crystal	symmetry	case	functional	result	measured
Gd-Ru-Al compound GdRu₂Al₁₀	Cmcm, orthorhombic	(010) surface	r²SCAN	vacuum work function 4.60 eV	-
tin telluride (Sn₂Te₃)	R-3m, rhombohedral	-	r²SCAN	modulus of rigidity 6 GPa; Young's modulus E 17 GPa	-
MgTe	F-43m	-	r²SCAN	mass density 3.73 g/cm3; signed distance to the hull of all other phases (positive above) -524 meV atom⁻¹; cohesion energy 3.05 eV per atom	MgTe (phase not stated): cohesive energy 132 kcal/mol, or 2.86 eV per atom (four-coordinate structure); MgTe (wurtzite, P63mc): density 3.85 g/cm³
Zr3AlO	Cmcm	-	isotropic Eliashberg theory in r2SCAN	Tc from the isotropic Eliashberg equations using r2SCAN with any SOC correction applied 0.5 K	-
NiAuBi2	P-3m1	-	r²SCAN	R(58.4 nm) from TDDFT 3.1 %; R(30.4 nm) from TDDFT 0.64 %; absorption length at 58.4 nm (TDDFT) 19.7 nm; absorption length at 30.4 nm (TDDFT) 15.1 nm	-
BaSi₄O₉	P321, trigonal	-	Boltzmann equation in the hybrid HSE06	wave-like tunneling fraction of κL at 300 K from the Boltzmann transport equation with HSE06 11.04 %; HSE06 anisotropy ratio (max/min) of the lattice thermal conductivity at 300 K 3.44; smallest eigenvalue of the HSE06 κl tensor at 300 K 3.31 W m-1 K-1; HSE06 average phonon linewidth-to-frequency ratio at 300 K 0.8 %	-
titanium copper oxide (Ti₄CuO₂)	Cmcm, orthorhombic	-	anisotropic Eliashberg theory in r2SCAN	superconducting transition temperature from anisotropic Eliashberg theory with the r2SCAN functional 4.0 K	-
Na-Ag-Ga compound NaAgGa₆	P4/mmm, tetragonal	(102) surface	r²SCAN	vacuum work function 4.22 eV	-